Simulation summary

Within r2SCAN+rVV10, CsSb2BSe5 (P-1) is found to have a formation energy of -0.45 eV per atom.
Within r2SCAN0, cubic Rb$_2$NaScF$_6$ (Fm$\bar{3}$m) is found to have a formation energy of -3.67 eV per atom.
EuSO4 (I41/a) was studied in DFT-r2SCAN, where its formation energy equals -2.33 eV per atom.
Within DFT-r2SCAN, rhombohedral Ti$_3$O (R$\bar{3}$m) is found to have a formation energy of -1.43 eV per atom.
trigonal Ba$_3$FeTa$_2$O$_9$ (P$\bar{3}$m1) was studied in r2SCAN+U, where its formation energy equals -3.18 eV per atom.
trigonal Zr$_2$N$_2$Se (P$\bar{3}$m1) was studied in r2SCAN+rVV10, where its formation energy equals -1.93 eV per atom.
orthorhombic CsCu$_2$Se$_3$ (Cmcm) was studied in DFT-r2SCAN, where its formation energy equals -0.55 eV per atom.
K2ZrSe3 (C2/m) was studied in DFT-PBE, where its formation energy equals -1.35 eV per atom.
Within r2SCAN+rVV10, Ga2SbAs (Pmc21) is found to have a formation energy of -0.29 eV per atom.
Na5Fe3O8 (P2/m) was studied in r2SCAN+U, where its formation energy equals -1.62 eV per atom.
cubic CsBeF$_3$ (Pm$\bar{3}$m) was studied in r2SCAN0, where its formation energy equals -2.79 eV per atom.
Bi2AlCrO6 (P21/c) was studied in r2SCAN+U, where its formation energy equals -2.09 eV per atom.
Within DFT-PBE, orthorhombic Ag$_2$O (argentous oxide) (Immm) is found to have a formation energy of -0.02 eV per atom. As measured, Ag2O (Pn-3m) has a formation enthalpy of -31.05 kJ/mol, or -0.1073 eV/atom (298.15 K).
Within r2SCAN+rVV10, monoclinic Lu$_2$OSe$_2$ (P2$_1$/c) is found to have a formation energy of -2.69 eV per atom.
RbScO2 (P-6m2) was studied in DFT-HSE06, where its formation energy equals -2.50 eV per atom.
trigonal RbBaNbO$_4$ (P$\bar{3}$m1) was studied in DFT-PBE, where its formation energy equals -2.62 eV per atom.
Within r2SCAN+U+rVV10, trigonal LiTl$_2$FeCl$_6$ (P$\bar{3}$m1) is found to have a formation energy of -1.33 eV per atom.
Within r2SCAN+rVV10, rhombohedral Cs$_2$AcTe$_2$ (R$\bar{3}$m) is found to have a formation energy of -1.41 eV per atom.
monoclinic NiGaVO$_5$ (C2/c) was studied in r2SCAN+U, where its formation energy equals -2.00 eV per atom.
rhombohedral K$_5$CuSb$_2$ (R$\bar{3}$m) was studied in r2SCAN+rVV10, where its formation energy equals -0.48 eV per atom.
half-Heusler ZrCoSb (F-43m) was studied in DFT-r2SCAN, where its formation energy equals -0.77 eV per atom.
Within DFT-r2SCAN, NbNiGe (Pnma) is found to have a formation energy of -0.53 eV per atom.
rhombohedral LaI (lanthanum monoiodide) (R$\bar{3}$m) was studied in DFT-r2SCAN, where its formation energy equals -1.19 eV per atom.
CoZrBr6 (P-31c) was studied in r2SCAN+U, where its formation energy equals -1.27 eV per atom.